Simulation summary

Crystal, Space group, Case, Theory, Remark, Result
ordered LuMo0.5W0.5N3, No. 146, -, DFT (r2SCAN), -, mixing enthalpy with respect to R3c LuWN3 and R3c LuMoN3 2.883 meV/atom
NiVO4(001) slab, No. 12, 6.0 Å film, DFT-PBEsol, -, surface energy per unit area 0.50 J m⁻²
α-tantalum hemicarbide, -, "nickel at the tantalum position (NiTa), 1 in 18", r²SCAN+rVV10, doubtful: it includes the strain energy of another functional's geometry, substitutional energy 2.81 eV
Zn8BS9, No. 8, close pair, HSEsol, doubtful: it includes the strain energy of another functional's geometry, E(pair) − E(isolated defects) -1.059 eV